{"formula": "Tl2S5 (thallium pentasulfide)", "sg": "P212121, orthorhombic", "xc": "r2SCAN+rVV10", "electron m* (∥ c) [m₀]": 1.1, "me* along a [m₀]": 1.3, "electron effective mass along the b axis [m₀]": 1.8}
{"formula": "Ca2TiSnSi2O10", "sg": "P-1, triclinic", "xc": "DFT (r2SCAN)", "me* along a [m₀]": 1.8}
{"formula": "strontium bismuth fluoride SrBiF7", "sg": "P21/m, monoclinic", "xc": "DFT (r2SCAN)", "electron effective mass at 7° from the normal to the ab plane [m₀]": 0.93, "electron effective mass along the b axis [m₀]": 1.0, "electron m* at 7° relative to the a axis [m₀]": 1.0}
{"formula": "CsMo2O3(PO4)2", "sg": "P21/c, monoclinic", "xc": "r2SCAN+U", "electron m* (∥ c) [m₀]": 4.1, "electron effective mass along the b axis [m₀]": 47}
{"formula": "potassium ruthenium oxide K3Ru2O6", "sg": "R3, rhombohedral", "xc": "DFT (r2SCAN)", "electron m* (∥ c) [m₀]": 24}
{"formula": "Cu2CoCl4", "sg": "I-42m", "xc": "r2SCAN+U", "ab-plane effective electron mass [m₀]": 18, "electron m* (∥ c) [m₀]": 11}
{"formula": "lithium nickel palladium oxide LiNiPdO4", "sg": "Imma, orthorhombic", "xc": "r2SCAN+U", "me* along a [m₀]": 1.5, "electron effective mass along the b axis [m₀]": 3.6, "electron m* (∥ c) [m₀]": 6.9}
{"formula": "Rb2CoCrS4", "sg": "Fddd", "xc": "r2SCAN+rVV10", "me* along a [m₀]": 2.8, "electron effective mass along the b axis [m₀]": 5.6, "electron m* (∥ c) [m₀]": 14}
{"formula": "potassium sodium erbium bromide K2NaErBr6", "sg": "P21/c, monoclinic", "xc": "r2SCAN+rVV10", "electron effective mass along the b axis [m₀]": 5.0, "effective mass mn* for electrons 4° away from the c axis [m₀]": 8.7, "electron mass in a direction 4° away from the perpendicular to the b–c plane [m₀]": 10}
{"formula": "NH4B11O16(OH)2", "sg": "C2/c, monoclinic", "xc": "r2SCAN+rVV10", "electron effective mass at 4° from [101] [m₀]": 0.57, "electron effective mass along the b axis [m₀]": 0.62, "electron effective mass at 13° from [10−1] [m₀]": 0.68}
{"formula": "sodium uranium zirconium nitride Na2UZrN4", "sg": "P2/m, monoclinic", "xc": "DFT (r2SCAN)", "electron effective mass along the b axis [m₀]": 1.3, "electron m* at 9° relative to the a axis [m₀]": 2.4, "electron effective mass at 9° from the normal to the ab plane [m₀]": 9.3}
{"formula": "xenotime yttrium phosphate", "sg": "I41/amd, tetragonal", "xc": "DFT (r2SCAN)", "ab-plane effective electron mass [m₀]": 1.7, "electron m* (∥ c) [m₀]": 2.2}